Calculated properties

formula, symmetry, theory, mean density of states in a window of roughly ±0.2 eV centred on EF [states/eV per atom], spin polarization near EF [%], highest spin magnetic moment among all atomic sites [μB]
rutile vanadium(IV) oxide, #136, HSEsol, 0.027, 100, 0.884